HgZn4S5 (I-4), (001) in-plane biaxial strain of -0.8%
functional: r²SCAN+SOC
volume per atom: 20.5 Å³/atom

Ca2PdNiZn (Imm2), external pressure of 20 GPa
functional: DFT (r2SCAN)
volume per atom: 16.5 Å³/atom

InGaBP3 (P63mc)
functional: GAM
volume per atom: 19.3 Å³/atom

Cu8SnSi (P4/m)
functional: optB86b-vdW
volume per atom: 12.8 Å³/atom